Computed values

1. orthorhombic magnesium hydroxyfluoride (Mg(OH)F) in Pnma: perturbation theory (r²SCAN) optical dielectric constant (AMSET input) 2.2
2. rhombohedral NbV₂C₂ in R3̄m: r2SCAN meta-GGA calculated density 6.53 g/cc, formation energy ΔE_cp relative to the most competing phases 64 meV per atom, cohesive energy (E_coh) 6.77 eV per atom, DOS at E_F 0.49 per eV per atom
3. weberite-type Y₃TaO₇ in C222₁: r²SCAN+rVV10 magnetic moment 0.0 μB per atom
4. tetragonal BeCdPb₂As₄ in I4̄2m: Boltzmann equation in r²SCAN+rVV10 (remark: without scattering by electrons; metallic, and in good metals electrons carry most of the heat; the lattice part leaves out scattering by electrons, so may be too high) lattice thermal conductivity anisotropy κ_max/κ_min at 300 K (dispersion-corrected r2SCAN) 1.15, lowest directional κ_L at 300 K (r2SCAN+vdW) 8.79 W/mK, direction-averaged lattice contribution to the thermal conductivity at 300 K from Boltzmann transport theory at the r2SCAN level 9.64 W/mK
5. lanarkite-type dilead molybdate: Boltzmann equation in r²SCAN mean phonon Γ/ω (r2SCAN, 300 K) 20.7 %
6. monoclinic Sr₂Ag₂ZrS₅ in C2/m: r2SCAN meta-GGA V/N 23 Å³/atom
7. rhombohedral Fe₄Zn in R3̄m, (202̄5) face: r2SCAN meta-GGA E_surf 2.1 J m-2
8. MnFeCo6 in Amm2: r2SCAN meta-GGA modulus of rigidity (G) 106 GPa, Young's modulus E 269 GPa